First-principles data

At the r²SCAN+rVV10 level, Sr2NiCu3Ga2 (R3m) shows a formation energy of -0.28 eV per atom.